Calculated properties

According to r2SCAN+rVV10, a shorted capacitor of polar (Pca21) Hf0.5Zr0.5O2 (001) between RuAl(110) electrodes (8 cation planes thick, ordered alloy, CsCl-type RuAl strained to fit the film, abrupt single-domain model, polarization counted from cubic fluorite, with 1/2 O removed for each outermost cation at its top interface, polarized away from the top interface) (remark: not checked against measurements; includes any change in the interface's reconstruction) has an energy change from the stoichiometric interface (relative to O2 at 0 K, uncorrected) of 3.91 eV per O removed.
According to PBEsol with a finer k-mesh on r2SCAN+rVV10 geometries, the IrO₂/o-Hf₀.₅Zr₀.₅O₂/IrO₂ stack in short circuit ((001)-oriented Pca2_1 film, O-terminated (100) electrodes) (8 cation planes thick, ordered alloy, rutile IrO2 strained to fit the film, abrupt single-domain model, polarization counted from cubic fluorite, with 1/2 O removed for each outermost cation at its top interface, polarized away from the top interface) (remark: not checked against measurements; the reference film became distorted at an interface; includes any change in the interface's reconstruction) has an energy change from the stoichiometric interface (relative to O2 at 0 K, uncorrected) of 2.68 eV per O removed.
According to PBEsol on r2SCAN+rVV10 geometries, the RuO₂/o-Hf₀.₅Zr₀.₅O₂/RuO₂ stack in short circuit ((001)-oriented Pca2_1 film, O-terminated (100) electrodes) (8 cation planes thick, ordered alloy, rutile RuO2 strained to fit the film, abrupt single-domain model, polarization counted from cubic fluorite, with 1 O removed for each outermost cation at its top interface, polarized toward the top interface) (remark: not checked against measurements; an electrode reconstructed; an energy is sensitive to spin; the reference film became distorted at an interface; includes any change in the interface's reconstruction) has an energy change from the stoichiometric interface (relative to O2 at 0 K, uncorrected) of 2.96 eV per O removed.